Simulation summary

- Cs3NaCd4Te6 in F222: r2SCAN+rVV10 magnetic moment 0.00 μB per atom
- SiPSe in Pnna: r2SCAN+rVV10 magnetic moment 0.00 μB per atom
- Hf2Ti9SbO24 in P2, no. 3: HSE06 magnetic moment 0.00 μB per atom
- LuIr4B4 in P42/nmc, no. 137: r²SCAN magnetic moment 0.00 μB per atom
- ZrTa2Ga2C2 in P63/mmc, no. 194: r²SCAN magnetic moment 0.00 μB per atom
- ThZrO4 in P2/c, no. 13: r2SCAN0 magnetic moment 0.00 μB per atom
- PdAsP in P213, no. 198: r²SCAN magnetic moment 0.00 μB per atom
- ScNiC2 in P4/nmm, no. 129: r²SCAN magnetic moment 0.00 μB per atom
- Li6TlPb8Cl24 in C2, no. 5: HSEsol magnetic moment 0.00 μB per atom
- AlWO4 in I41md, no. 109: r²SCAN magnetic moment 0.00 μB per atom
- Na3ScV2O8 in Pnnm, no. 58: r²SCAN magnetic moment 0.00 μB per atom
- A15 W3Si in Pm-3n, no. 223: r²SCAN magnetic moment 0.00 μB per atom
- NaBa2Sr2SiS4 in P2, no. 3: r²SCAN magnetic moment 0.00 μB per atom
- Na6Bi2O in C2/c, no. 15: r2SCAN+rVV10 magnetic moment 0.00 μB per atom
- BaTm2O4 in Pnma: r²SCAN (remark: 4f moments left out) magnetic moment 0.00 μB per atom
- Ta3ReSb12O32 in P1, no. 1: r²SCAN magnetic moment 0.00 μB per atom